First-principles data

PBEsol run on Hf2 Ni1 Ti1 [P4/mmm], (110) surface, d_slab = 6.6 Å finished: density of states within about 0.2 eV of the Fermi level = 1.396 states/eV per atom
BEEF-vdW run on Zr5AlPb2 [I4/mcm], (101) surface, 12.3 Å film finished: density of states within about 0.2 eV of the Fermi level = 1.079 states/eV per atom
LDA run on Nb1 Ni1 [P4/mmm], (101) surface, d_slab = 13.2 Å finished: density of states within about 0.2 eV of the Fermi level = 1.095 states/eV per atom
LDA run on C2 P1 S1 V4 [P-6m2], (11-20) surface, d_slab = 7.6 Å finished: density of states within about 0.2 eV of the Fermi level = 0.783 states/eV per atom
HSE06 run on Rh2 Sn3 [P6_3/mmc], (11-20) surface, d_slab = 4.2 Å finished: density of states within about 0.2 eV of the Fermi level = 0.665 states/eV per atom
LDA run on Sc4PtCu2Al [R-3m] finished: density of states within about 0.2 eV of the Fermi level = 0.760 states/eV per atom
rev-vdW-DF2 run on In2 Pt1, (101) slab, about 11 Å thick, with gallium in place of the outermost indium (remark: doubtful) finished: density of states within about 0.2 eV of the Fermi level = 0.464 states/eV per atom
r2SCAN-L run on ordered Ba0.5Sr0.5F [R-3m], (11-20) surface, d_slab = 6.6 Å finished: density of states within about 0.2 eV of the Fermi level = 0.336 states/eV per atom